| compound | space group | system | method | remark | result |
|---|---|---|---|---|---|
| bixbyite In2O3 | Ia-3 | Zn on In's site next to interstitial H, charge +1, spin 1/2, on the In site with 6 O at a mean 2.19 Å, about C1 symmetry | r²SCAN on HSE06 geometries | - | total spin population on the H atoms 0.00 electrons; total spin population on the In atoms -0.03 electrons; total spin population on the O atoms 1.01 electrons; total spin population on the Zn atoms 0.01 electrons |
| Mo(110) with adsorbed CH2N | - | - | r²SCAN+rVV10//rev-vdW-DF2 | the same calculation in rev-vdW-DF2 missed its lab check | energy of formation from CH4(g), NH3(g) and H2(g) -0.02 eV |
| organosilicate glass (SiCOH) with two methyl groups to three Si (modelled as Si27C18O45H54) | - | reaction Si-O + NH3 → Si-NH2 + H-O of one molecule with one Si-O bond, at one 1.61 Å bond picked as typical, with the attacked Si bonded to 4 O, and the leaving O to 2 Si at an angle of 139° to the bond, at the transition state | r²SCAN+rVV10 | the glass is a bond-switching model | partial charge of the attacked silicon from Bader analysis 3.22 e; Bader charge q(O) of the leaving atom -1.51 e; Bader charge q of the N from the incoming molecule -1.51 e; partial charge (Bader) on the transferred H 0.57 e |
| gas-phase dissociative electron attachment e⁻ + PO(OMe) → P(OMe) + O⁻ | - | - | r²SCAN-D4//ωB97X-D3(BJ) | not checked against measurements | 0 K thermochemical threshold energy 5.52 eV |
| the gas-phase ion-pair formation e⁻ + Mo(CO)5(PH3) → Mo(CO)4(PH3)⁻ + CO⁺ + e⁻ | - | - | ωB97M-V//ωB97X-D3(BJ) | not checked against measurements | 0 K thermochemical threshold energy 14.39 eV |
| α-quartz SiO2 | P3221 | interstitial C | r²SCAN | the spin is unsure; a lower state may be missing | N_unpaired (q = +4) 0.0; N_unpaired (q = +2) 0.0; N_unpaired (q = 0) 0.0; N_unpaired (q = -1) 1; N_unpaired (q = -2) 0.0; local magnetic moment on the C atom in charge state -1, within its PAW sphere 0.31 Bohr magnetons |
| 4H-SiC:B (P63mc, [B] = 1.0×10²¹ cm⁻³, 2.08% of C sites) | - | periodic array of neutral dopants, site beside 4 Si (quasi-cubic), at the undoped r2SCAN lattice, site symmetry 3m | r²SCAN | not checked against measurements; another form is close in energy, and other methods may prefer it | SOC-induced change in E_VBM − E_F (undoped host, rigid-band approximation, same hole concentration) 0.004 eV |
| low-density amorphous structure of InGaZnO4 at 5.53 grams per cubic centimetre | - | O atom (bonded to 3 In and 1 Zn at 2.02 to 2.19 Å), quenched structure 2, no defects | LAK on r²SCAN geometries | such values missed their lab check; a learned potential made the glass | electric quadrupole coupling constant C_Q of the O-17 nucleus -2.07 MHz |
| monoclinic HfO2 | P21/c | Li on Hf's site, charge -3, no free-carrier scattering, 1e20 defects/cm³, averaged over directions | HSE06 (partly with r²SCAN force constants) + T-matrix and Boltzmann transport | the same calculation in r2SCAN missed its lab check on dopants that give free carriers; the defect's scattering is probably a little low; the host's anharmonic force constants fit less well than usual; rough, as an atom is too loosely held to be harmonic | k_L (T = 300 K, boundary scattering length 20 nm) 4.31 W/m·K; k_L (T = 300 K, boundary scattering length 100 nm) 6.07 W/m·K; k_L (T = 300 K, boundary scattering length 1000 nm) 8.17 W/m·K |
| the gas-phase abstraction Ir(EtCp)(cod) + H → Ir(cyclo[CH2CH2CHCHCH2CHCHCH])(EtCp) + H2 | - | cod: 1,5-cyclooctadiene | ωB97M-V//ωB97X-D3(BJ) | - | Eckart transmission coefficient for the highest-energy transition state at 100 °C 2.9; Eckart transmission coefficient for the highest-energy transition state at 200 °C 2; Eckart transmission coefficient for the highest-energy transition state at 300 °C 1.6; Eckart transmission coefficient for the highest-energy transition state at 400 °C 1.4 |
| one added water molecule (whole or as two hydroxyls) in amorphous In-Ga-Zn oxide (In:Ga:Zn = 2:1:1) | - | at a site beside a void where it rests at charge 0 as two hydroxyls, with O bonded to Ga at 1.86 Å, Zn at 1.95 Å, and O bonded to Ga at 2.03 Å, Zn at 2.05 Å, In at 2.21 Å | HISS | a learned potential made the glass; not checked against measurements, and a related check on crystals missed; one site in one model | energy difference ΔE (two hydroxyls minus intact molecule) -0.66 eV |
| gas-phase reaction PdCp(allyl) → Pd(allyl) + Cp | - | - | r²SCAN-D4//PBE0-D3(BJ) | not checked against measurements | ΔH_diss(298 K) of the bond 320.0 kJ/mol |
| Cu | Fm-3m | free-standing 1.07 nm thick (100) film, 6 atomic layers, with 7.8 F atoms/nm² adsorbed in an ordered layer on the top face | PBEsol on rescaled r²SCAN geometries | not checked against measurements | adsorption energy per F atom relative to ½ F2 (negative = bound, no ZPE) -2.94 eV |
| the reaction CH3O* → HCHO* + H* on Al-terminated γ-TiAl(110) | - | - | r²SCAN+rVV10//rev-vdW-DF2 | not checked against measurements; the slab's lower magnetic state isn't used | reaction energy for separately adsorbed reactants and products -0.14 eV |
| SF(g) + e⁻ → S(g) + F⁻(g) | - | - | ωB97M-V//ωB97X-D3(BJ) | not checked against measurements | 0 K thermochemical threshold energy 0.41 eV |
| beta-Si3N4 | P63/m | P migration by the vacancy mechanism, path: the lowest for long-range travel along one line, on N's site, paired with a vacancy of N, charge +1 | r²SCAN | not checked against measurements | activation barrier for hopping 4.87 eV |
| amorphous SiO2 with one added Sc atom | - | defect charge +2, E_F at mid-gap, mean over cells (lowest-energy site in each) | r²SCAN+rVV10 on r²SCAN geometries | not checked against measurements; a learned potential made the glass | formation energy in the Sc-rich limit (bulk Sc reference) -0.09 eV; solution energy (atomic Sc reference) -4.28 eV |
| amorphous In-Ga-Zn-O (In:Ga:Zn = 4:2:3) | - | In atom (bonded to 6 O at 2.13 to 2.27 Å), quenched structure 1, no defects | r²SCAN | such values missed their lab check, which had only other elements; a learned potential made the glass | QCC C_Q for In-115 -119 MHz; EFG asymmetry parameter η 0.50 |
| bare α-Al2O3(0001) | - | O atom (bonded to C, and to Al of the surface) of intact adsorbed acetic acid, coverage 0.73 per nm² | r²SCAN ΔSCF on r²SCAN+rVV10 geometries | not checked against measurements; at best metastable, as a reacted form is lower; less sure, as electrons probably drifted into a level that the hole pulls down | chemical shift ΔE_b of the oxygen 1s binding energy relative to oxygen bonded to carbon in AcOH vapour 1.06 eV; final-state component ΔE_final of the O 1s shift from O bonded to C in AcOH gas -1.26 eV |
| otherwise H-terminated Si(110) | - | reaction B2H6(g) → BH3* + BH3(g) (dissociative adsorption) at two bonded surface atoms (bare Si and bare Si), in-plane supercell area 1.25 nm² | HSE06-D3(BJ)//r²SCAN+rVV10 with a CCSD(T) cluster correction | r2SCAN+rVV10 missed its lab check on barriers; the products lie above the transition state; the saddle covers only part of the step | activation barrier from the adsorbed state 0.42 eV; apparent activation energy (TS relative to the separated reactants) 0.14 eV; overall reaction barrier, maximum energy rise from any state to a subsequent state, including product desorption 0.45 eV |
| wurtzite GaN | P6_3mc, hexagonal | oxygen at an interstitial site | DD-RSH-CAM | a lower state may be missing; this method missed its lab check on levels | emission linewidth at 300 K for electron capture by the +1 charge state 0.68 eV |
| bare ruthenium(0001) | - | reaction [C2H5S]* + Ru(EtCp)2 → EtCp* + [C2H5S]Ru(EtCp) (Ru(EtCp)2 = bis(ethylcyclopentadienyl)ruthenium) at a full inhibitor layer of diethyl sulfide (bound by Et2S → C2H5S* + C2H5*; 2.5 per nm²), 10 Pa gas pressure, 1.57 nm² cell | transition-state theory on optB88-vdW//r²SCAN+rVV10 | not checked against measurements; from a constrained structure, not a true saddle; with estimated vibrations | log10(r_net / s⁻¹) per site at 150 °C, competing reactions neglected -21.9; log10(r_net / s⁻¹) per site at 250 °C, competing reactions neglected -19.0; log10(r_net / s⁻¹) per site at 350 °C, competing reactions neglected -15.4 |
| Ba3Hf2O7 member of the Ruddlesden-Popper homologous series | - | stress-free, space group I4/mmm, the ideal Ruddlesden-Popper cell's axes a ≤ b, single domain at 0 K and fixed strain | PBEsol | - | zero-frequency relative permittivity along a 41.0; static permittivity ε_b 41.0; total (ionic + electronic) dielectric constant in the c direction 23.2 |
| m-ZrO2 (P21/c) | - | 0% biaxial strain relative to the polar phase's (111) plane, lowest-energy orientation for this phase | PBEsol | not checked against measurements; the monoclinic phase is strongly distorted | orientationally averaged static dielectric constant, clamped cell 26.3; ε_r,⊥ (static, clamped), long axis ~55° and twofold axis ~55° to the film's normal, normal within its acute angle 23.2; mean optical dielectric constant 5.30; minimum principal static dielectric constant (clamped, constant strain) 17.9; intermediate principal static dielectric constant at constant strain 25.1; largest principal static dielectric constant at fixed strain 35.8 |